compound, space group, system, theory, γ_surf [J/m²]
ordered Mn3Ge0.5Si0.5, #123, (100) surface, r2SCAN, 1.9
theta-AlF3, -, (100) surface, r2SCAN, 1.1